Crystal  System  Method  Remark  Core-level Ga 2p binding-energy shift (relative to the same atom without the defect) [eV]
amorphous HfO2 on amorphous InGaZnO4  Ga atom (bonded to 3 O at 1.91 to 2.00 Å and 1 In at 2.96 Å; 1.6 Å from the defect's centre; 6.6 Å into the amorphous InGaZnO4 from the interface) at an O vacancy (charge 0; 6.5 Å into the amorphous InGaZnO4 from the interface) in a stack  r2SCAN ΔSCF on HSE06 geometries  atoms' shifts narrowly missed their lab check; one small model of the interface  -0.50